Task: estimate the transition-state theory on r²SCAN+rVV10 result for the reaction N-H* + Ru(EtCp)2 → N-Ru(EtCp)* + EtCpH (Ru(EtCp)2 = bis(ethylcyclopentadienyl)ruthenium) on amorphous Si3N4 with 4.3 F and 4.3 NH per nm² (1.16 nm² cell, gas at 10 Pa) (remark: not checked against measurements; its edge-sharing tetrahedra may be unusually reactive; one patch of a glass that a learned potential made; the slab has a lower form).
Answer: Arrhenius activation energy for desorption of the gaseous product at 250 °C 1.66 eV, log10 of the attempt frequency for desorption of the volatile product in s⁻¹ at 250 °C 19.6 and log10 of the first-order rate constant for desorption of the gaseous product in s⁻¹ at 250 °C 3.6

Q: What does transition-state theory on rev-vdW-DF2//r²SCAN+rVV10 give for the reaction C4H7O2* + H2 → nPrCOOH + H* at a full inhibitor layer of butanoic acid (bound by nPrCOOH + OH* → C4H7O2* + H2O; 3.4 per nm²) on a-SiO2 with an OH site density of 4.1 sites/nm² (supercell area 1.45 nm², p_gas = 10 Pa) (remark: r2SCAN+rVV10 missed its lab check on layers' densities and losses; one patch of a glass that a learned potential made; the slab has a lower form)?
A: The Arrhenius activation energy for desorption of the gaseous product at 250 °C is 0.64 eV and the log10 of the first-order rate constant for desorption of the gaseous product in s⁻¹ at 250 °C is 11.5.

Task: estimate the transition-state theory on optB88-vdW//r²SCAN+rVV10 result for the reaction [C7H8N]* + HfCl4 → Cl* + [C7H8N]HfCl3 at a full inhibitor layer of p-toluidine (bound by toluidine + OH* → C7H8N* + H2O; 4.2 per nm²) on amorphous HfO2 with 6.7 OH per nm² (1.19 nm² cell, gas at 10 Pa) (remark: not checked against measurements; one patch of a glass that a learned potential made; with estimated vibrations).
Answer: Arrhenius activation energy for desorption of the gaseous product at 250 °C 0.91 eV and log10 of the first-order rate constant for desorption of the gaseous product in s⁻¹ at 250 °C 11.3

Task: estimate the transition-state theory on optB88-vdW//r²SCAN+rVV10 result for the reaction Si-H* + Ru(EtCp)2 → Si-Ru(EtCp)* + EtCpH (Ru(EtCp)2 = bis(ethylcyclopentadienyl)ruthenium) at a full inhibitor layer of butanethiol (bound by BuSH + NH2* → C4H9S* + NH3; 3.4 per nm²), less one molecule per cell, on Si(100)-(2×1), with one NH2 and one H on each dimer, and every NH2 on the same side of the row (1.18 nm² cell, gas at 10 Pa) (remark: not checked against measurements; its electronic state is in doubt; the separated products may be too high; with estimated vibrations).
Answer: Arrhenius activation energy for desorption of the gaseous product at 250 °C 1.33 eV and log10 of the first-order rate constant for desorption of the gaseous product in s⁻¹ at 250 °C 8.2

Task: estimate the transition-state theory on optB88-vdW//r²SCAN+rVV10 result for the reaction [CH3O]* + Mo(CO)6 → [CH3O]Mo(CO)5* + CO at a full inhibitor layer of trimethoxy(propyl)silane (bound by Si(nPr)(OMe)3 → SiC5H13O2* + CH3O*; 1.7 per nm²), less one molecule per cell, on clean (100) surface of TiN (supercell area 1.78 nm², p_gas = 10 Pa) (remark: not checked against measurements; an upper limit; other bonds change too; with estimated vibrations).
Answer: Arrhenius activation energy for desorption of the gaseous product at 250 °C 1.10 eV and log10 of the first-order rate constant for desorption of the gaseous product in s⁻¹ at 250 °C 6.7

Q: What does transition-state theory on optB88-vdW//r²SCAN+rVV10 give for the reaction Ru(chd)(CO)2* + H2 → Ru(chd)(CO)2(H2) (which leaves the surface) on amorphous MoO3 with 4.1 OH per nm² (a model of molybdenum's native oxide), carrying the product of Ru(chd)(CO)3 → Ru(chd)(CO)2* + CO (1.46 nm² cell, gas at 10 Pa) (remark: not checked against measurements; its electronic state is in doubt; one patch of a glass that a learned potential made; the precursor's own reaction is doubtful)?
A: The Arrhenius activation energy for desorption of the gaseous product at 250 °C is 1.14 eV and the log10 of the first-order rate constant for desorption of the gaseous product in s⁻¹ at 250 °C is 5.7.